{"compound": "bare (110)-oriented molybdenum surface", "system": "Mo atom (bonded to 6 C, and to Mo of the surface) of intact adsorbed Mo(CO)6, coverage 0.89 per nm²", "method": "r2SCAN ΔSCF on r2SCAN+rVV10 geometries", "remark": "its lab check passed, but had no case like this; partly dissociated, with a bond stretched by over 18%; less sure for a transition metal in a compound", "binding energy of the Mo 3d5/2 photoemission line (zero at the Fermi level, calibrated using one measured line) [eV]": 228.05, "Mo 3d5/2 binding energy shift relative to the substrate peak [eV]": 0.16, "ΔBE_initial(Mo 3d5/2) vs. substrate peak [eV]": -0.19, "final-state contribution to the Mo 3d5/2 core-level shift relative to the substrate peak [eV]": 0.35}